r²SCAN predicts that Eu2Tc2O7 pyrochlore has a total magnetic moment per atom of 1.4 μ_B/atom.

r²SCAN gives Pr3UO6Cl3 (P63/m) a bulk modulus of 91 GPa.

r2SCAN+U+rVV10 gives MoCl3 (P-31c) a Néel transition temperature of 50 K, a TMF of 104 K, a Curie–Weiss θ of -100 K, an energy span of the magnon dispersion of 18 meV, a fastest spin-wave speed of 7.1 km/s and a slowest spin-wave velocity vsw of 1.6 km/s.

r²SCAN predicts that Na2CaPd2O6 (C2/m) has an n-type DOS effective mass of 3.9 m0, an electron effective density of states (Nc) at room temperature of 2e+20 cm⁻³, an energy of the next conduction band above the lowest one of 0.25 eV, a hole mass of 2.1 m0, a hole density-of-states effective mass of 2.4 m0 and a NV (300 K) of 9.6e+19 cm⁻³.

r²SCAN predicts that YCu11Si (C2/m) has a Vzz at the Y nucleus of -1.01 ×10²¹ V/m², an yttrium electric field gradient (EFG) asymmetry parameter of 0.72, a Vzz at the Si nucleus of 1.89 ×10²¹ V/m² and a silicon electric field gradient (EFG) asymmetry parameter of 0.50.

r2SCAN shifted to the HSE06 gap predicts that CuHfF6 (C2/m) has a refractive index at 63° from [001] at a wavelength of 589 nm of 1.42, a 589 nm refractive index along an indicatrix axis inclined at 3° to b of 1.43 and an index of refraction at 589 nm along a principal axis tilted 21° from a of 1.43.

r2SCAN+rVV10 predicts that KAuI2Br2 (P21/c) has a Vzz at the K nucleus of 1.24 ×10²¹ V/m², a potassium electric field gradient (EFG) asymmetry parameter of 0.37, a K quadrupolar coupling magnitude of 1.81 MHz, a highest K NQR frequency of 0.927 MHz, a Vzz at the I nucleus of 81.7 ×10²¹ V/m² and an iodine electric field gradient (EFG) asymmetry parameter of 0.09.

r²SCAN gives Hf2TiIn (P4/mmm) an interband ε2 averaged over 800–2500 nm of 32.

r²SCAN predicts that Cs5IrO6 (C2/m) has a mean atoms-in-molecules (AIM) charge on Cs of 0.83 e, a mean atoms-in-molecules (AIM) charge on Ir of 2.37 e and a mean atoms-in-molecules (AIM) charge on O of -1.09 e.

r²SCAN gives 193Ir Mössbauer spectroscopy of Sr2IrPdGa4 (Amm2) an Ir isomer shift relative to Ir metal of 0.62 mm/s.

r2SCAN+rVV10 gives La4Bi3 (I-43d) an electronic density of states at the Fermi level N(EF) of 0.68 per eV per atom.

r2SCAN+rVV10 gives Ca2ScZrSb4 (P2/m) a real permittivity ε′ at 633 nm of 1.2 and an imaginary part of the dielectric function at 633 nm of 9.1.